Task: estimate the DFT (LDA) result for CrNi2PtN in P4/mmm (remark: doubtful: it includes the strain energy of another functional's geometry).
Answer: ΔE_mix vs. Pm-3m Ni3PtN and Pm-3m Cr3PtN 17.07 meV per atom